Calculated properties

BN (space group F-43m), Cr on B's site, charge 0, spin 3/2, about C2v symmetry, nucleus: B with 4 N at 1.53 to 1.58 Å, 2.66 Å from the atom with the most spin, mean of 4 alike; DD-PBE0 on HSE06 geometries; ¹¹B Fermi contact term A<sub>iso</sub> 6.30 MHz; b(¹¹B) (A∥ = a + 2b) 1.30 MHz; spin density integrated over the atom's Voronoi cell 0.018 electrons
gallium monoarsenide (GaAs), B–vacancy defect pair (B<sub>Ga</sub>–Va<sub>Ga</sub>), charge -2, spin 1/2, about Cs symmetry, nucleus: B with 4 As at 2.13 to 2.16 Å, part of the defect, 2.13 Å from the atom with the most spin; DD-PBE0 on HSE06 geometries; ¹¹B Fermi contact term A<sub>iso</sub> -6.41 MHz; b(¹¹B) (A∥ = a + 2b) 1.15 MHz; ¹¹B nuclear quadrupole coupling eQV_zz/h 0.20 MHz; spin density integrated over the atom's Voronoi cell 0.014 electrons
4H-SiC (space group P63mc), B on C's site next to Mg on Si's site, 4H polytype, charge 0, spin 1/2, on the hexagonal site of Si and the quasi-cubic site of C, about C1 symmetry, nucleus: B with 3 Si at 1.93 Å and 1 Mg at 2.29 Å, part of the defect, 3.6 Å from the atom with the most spin; DD-PBE0 on HSE06 geometries (remark: this charge is never the stable one); ¹¹B Fermi contact term A<sub>iso</sub> -3.16 MHz; b(¹¹B) (A∥ = a + 2b) 2.69 MHz; ¹¹B nuclear quadrupole coupling eQV_zz/h 5.19 MHz; spin density integrated over the atom's Voronoi cell 0.016 electrons
magnesium monoxide (MgO), B–Ga defect pair (B<sub>Mg</sub>–Ga<sub>Mg</sub>), charge +1, spin 1/2, about Cs symmetry, nucleus: B with 3 O at 1.53 Å and 3 Mg at 2.53 Å, part of the defect and with the most spin; HSE (remark: this charge is never the stable one; in a test radical the isotropic part was over 25% off the all-electron value); ¹¹B Fermi contact term A<sub>iso</sub> 646 MHz; b(¹¹B) (A∥ = a + 2b) 37.9 MHz